Calculations on an ordered monolayer of the alcohol C18H38O (R-OH → RO* + ½ H2, R = octadecyl) on bare Cu(111) surface (5.21 molecules per nm², 2 per cell) with optB88-vdW on rev-vdW-DF2 geometries (remark: not checked against measurements; noisy by about 0.05 eV) yield a work function of the uncoated surface of 5.11 eV.